Computed values

compound & space group & theory & remark & highest Γ-point phonon frequency [cm⁻¹] \\
\hline
Y$_{5}$Bi$_{4}$Se & I4/m & DFT-PBEsol & without LO-TO splitting & 166 \\